Calculations on Bi_Ga in GaAs (under the most favorable growth conditions for the defect) with r2SCAN with HSE06 band edges (remark: further charges may be stable) yield a formation energy with the Fermi level at midgap of 1.75 eV.
With r2SCAN+rVV10 with HSE06 band edges, we obtain for Li_Zn in wurtzite ZnTe (under the most favorable growth conditions for the defect) a formation energy with the Fermi level at midgap of -0.26 eV.
With r2SCAN with HSE06 band edges, we obtain for V_Ga in NaLaGa₄S₈ (space group Fddd, #70) (Wyckoff site 32h, x = 0.09, y = 0.3, z = 0.25) (remark: further charges may be stable) an E(3+/1+) - E_VBM of 0.55 eV, an E_CBM - E(3+/1+) of 2.67 eV, an E(1+/1-) - E_VBM of 1.62 eV, an E_CBM - E(1+/1-) of 1.60 eV, an E(1-/3-) - E_VBM of 2.02 eV and an E_CBM - E(1-/3-) of 1.20 eV.
Calculations on a Ca₃N₂(110) slab (space group Ia3̄, #206) (Ca₂N-terminated, with Ca₂N₂ beneath, from the bulk band edges) with HSE yield an E_vac − E_VBM of 3.4 eV.